Computed values

CaIr2Ge2 in No. 139 / r2SCAN+DMFT at 600 K with a fixed double counting, paramagnetic / E_g (DMFT, paramagnetic): 0.0 eV / DMFT mass renormalization: 1.04 / DMFT-calculated electronic heat capacity coefficient per f.u.: 2.8 mJ/(mol K²) / largest instantaneous local magnetic moment along one axis from DMFT: 1.24 Bohr magnetons / largest dynamically screened local magnetic moment along a single axis in the paramagnetic phase (DMFT): 0.04 Bohr magnetons